Calculated properties

## amorphous In-Ga-Zn oxide (In:Ga:Zn = 4:1:1), Ga atom (bonded to 5 O at 1.91 to 2.09 Å), defect-free, quenched sample 5
HSE06 on r²SCAN geometries results
remark: such values missed their lab check; a learned potential made the glass
C_Q(⁷¹Ga): -13.4 MHz

## non-crystalline Ga-Zn oxide of metal composition Ga:Zn = 1:5, Ga atom (neighbours O at 1.81, 1.82 and 1.83 Å; H at 1.65 Å; nearest metal Zn at 2.89 Å; 1.65 Å from the defect) at an O vacancy holding two H (charge 0; as two H on metals; the missing O was bonded to 1 Ga and 3 Zn; nearest metals Ga at 1.8 Å, Zn at 2.0 Å, Zn at 2.7 Å, Zn at 2.8 Å and Zn at 3.1 Å)
LAK on r²SCAN geometries results
remark: such values missed their lab check; a learned potential made the glass
C_Q(⁷¹Ga): -8.2 MHz
electric field gradient asymmetry parameter: 0.77

## a-InGaZnO (In:Ga:Zn = 3:2:1), Ga atom (bonded to 5 O; 2.54 Å from the defect) at an O vacancy (charge +2; the missing O was bonded to 1 In, 1 Ga and 2 Zn; nearest metals In at 2.2 Å, Zn at 2.3 Å, Ga at 2.5 Å, Zn at 2.6 Å and In at 3.6 Å)
r²SCAN results
remark: such values missed their lab check; a learned potential made the glass; includes a lasting rearrangement of the glass
C_Q(⁷¹Ga): -12.6 MHz
electric field gradient asymmetry parameter: 0.40

## Ga2O3 with an amorphous structure, Ga atom (bonded to 5 O; 3.29 Å from the defect) at an O vacancy (charge 0; the missing O was bonded to 3 Ga; nearest metals Ga at 1.4 Å, Ga at 1.8 Å, Ga at 2.2 Å, Ga at 2.8 Å and Ga at 3.0 Å)
HSE06 on r²SCAN geometries results
remark: such values missed their lab check; a learned potential made the glass; the sign means little, as η is near 1
C_Q(⁷¹Ga): -10.8 MHz